Computed values

HfSeTe (P3m1), two-dimensional (2D) nanosheet, 3 layers thick
functional: r²SCAN+rVV10
near-Fermi-level density of states (DOS, window half-width ≈ 0.2 eV): 0.144 states/eV per atom

delta′-Ti2N(110) (I41/amd), thickness t = 7.3 Å
functional: PBE
near-Fermi-level density of states (DOS, window half-width ≈ 0.2 eV): 0.905 states/eV per atom

ZrTaC2(110) (P4/mmm), thickness t = 9.2 Å
functional: r2SCAN
near-Fermi-level density of states (DOS, window half-width ≈ 0.2 eV): 0.216 states/eV per atom

rock-salt InN(001) (Fm-3m), thickness t = 13.9 Å
functional: PW91
remark: doubtful
near-Fermi-level density of states (DOS, window half-width ≈ 0.2 eV): 0.117 states/eV per atom

WC-type NbN(11-20), thickness t = 5.9 Å
functional: r²SCAN+SOC
near-Fermi-level density of states (DOS, window half-width ≈ 0.2 eV): 0.607 states/eV per atom

CoPd (Pmmm)
functional: PBEsol
near-Fermi-level density of states (DOS, window half-width ≈ 0.2 eV): 0.943 states/eV per atom
spin polarization ratio near the Fermi energy: -63.71 %
maximum spin magnetic moment on a single atom: 1.893 μ_B
experiment: CoPd (phase not stated): ordered moment 2 μB (for Co, neutron diffraction)

ZrTiSi2, (100) thin film, ~10 Å thick, indexed on the ordered crystal's axes, outermost Zr replaced by Ta
functional: PBEsol
near-Fermi-level density of states (DOS, window half-width ≈ 0.2 eV): 0.496 states/eV per atom

D022 VAl3(100), thickness t = 7.5 Å
functional: vdW-DF
near-Fermi-level density of states (DOS, window half-width ≈ 0.2 eV): 0.608 states/eV per atom
spin polarization ratio near the Fermi energy: -10.89 %
maximum spin magnetic moment on a single atom: 1.068 μ_B

IrCo2Ni (Pmmm), (110) surface, 4.2 Å film
functional: PBE
remark: not the ground state
near-Fermi-level density of states (DOS, window half-width ≈ 0.2 eV): 1.476 states/eV per atom
spin polarization ratio near the Fermi energy: -49.92 %
maximum spin magnetic moment on a single atom: 1.811 μ_B

Fe4Ni(010) (Fmmm), thickness t = 8.0 Å
functional: PBE
near-Fermi-level density of states (DOS, window half-width ≈ 0.2 eV): 0.949 states/eV per atom
spin polarization ratio near the Fermi energy: -54.80 %
maximum spin magnetic moment on a single atom: 2.833 μ_B

Ni2GeSi(010) (P21/m), thickness t = 6.8 Å
functional: PW91
near-Fermi-level density of states (DOS, window half-width ≈ 0.2 eV): 0.450 states/eV per atom

alpha-Ta2C(10-10) (P-3m1), thickness t = 13.4 Å
functional: PBE
near-Fermi-level density of states (DOS, window half-width ≈ 0.2 eV): 0.602 states/eV per atom